DFT results

* W (No. 223), Mo diffusing by the vacancy mechanism, substitutional on the W site, paired with V_W: r2SCAN Bader charge of Mo (at the transition state) 0.09 e, magnetic moment of Mo (at the transition state) 0 μB, relaxation volume (at the transition state) -6.3 Å³, shortest Mo-W distance (at the transition state) 2.50 Å
* Pd2Si (No. 189), Mo diffusing by the vacancy mechanism, substitutional on the Pd site, paired with V_Pd: r2SCAN Bader charge of Mo (at the transition state) 0.44 e, magnetic moment of Mo (at the transition state) 0 μB, relaxation volume (at the transition state) 1.7 Å³, shortest Mo-Si distance (at the transition state) 2.40 Å, shortest Mo-Pd distance (at the transition state) 2.83 Å
* adsorbate-free Mo(110), surface Mo atom (bonded to 10 Mo, and to C of the adsorbate; 0.1 Å above the adsorbate-free surface's top heavy atom; one of 2 alike) beside intact adsorbed CH2, θ = 0.89 nm⁻²: r2SCAN on r2SCAN+rVV10 geometries Bader charge of Mo (ground state) 0.20 e, Bader charge of Mo (with the core hole, counting its charge) -0.24 e